- Y3Ga3AlGe2 in P-62m: DFT-r2SCAN optical reflectivity R at 450 nm 55 %, optical reflectivity R at 550 nm 55 %, optical reflectivity R at 633 nm 59 %, optical reflectivity R at 650 nm 59 %
- Mg3Rh2Sn2 in R-3m: DFT-r2SCAN optical reflectivity R at 450 nm 51 %, optical reflectivity R at 550 nm 50 %, optical reflectivity R at 633 nm 52 %, optical reflectivity R at 650 nm 53 %